Computed values

L12 FeCu3; MACE-MPA-0 (machine-learned potential) (remark: not the ground state); G_VRH 49.14 GPa; E_Hill 131.3 GPa; elastic constant C11 162.3 GPa; elastic constant C12 118.7 GPa; elastic constant C44 83.99 GPa; Poisson's ratio (Hill) 0.336
Mn2NiCo in Pmm2; MEAM (force field); G_VRH 57.88 GPa; E_Hill 155.6 GPa; Poisson's ratio (Hill) 0.344; longitudinal acoustic velocity (polycrystalline average) 5.466 km/s; transverse elastic wave velocity in the polycrystal 2.667 km/s; elastic Debye temperature θD 394.0 K